Computed values

Ti4CN3 (space group P4/mmm), neutral titanium-site vacancy (next to 4 C and 2 N), periodic cell with 32 atoms | DFT-PBE | density of states within about 0.4 eV of the Fermi level: 0.308 states/eV per atom
zinc-blende GaP (space group F-43m) | DFT-PBEsol | energy of formation: -0.41 eV/atom; vs expt.: formation enthalpy -0.52 eV/atom (298 K)
ZnMgF4 (space group P-421m) | SevenNet-l3i5 (machine-learned potential) | shear modulus (Hill average): 41.05 GPa | Young's modulus (Hill average): 107.5 GPa | elastic constant C11: 118.1 GPa | elastic constant C12: 81.07 GPa | elastic constant C13: 69.16 GPa | elastic constant C33: 178.3 GPa
GaSe (space group P63/mmc) | DFT-r2SCAN (remark: doubtful: it includes the strain energy of another functional's geometry) | energy of formation: -0.38 eV/atom; vs expt.: GaSe (phase not stated): formation enthalpy -38 kcal/mol (298 K)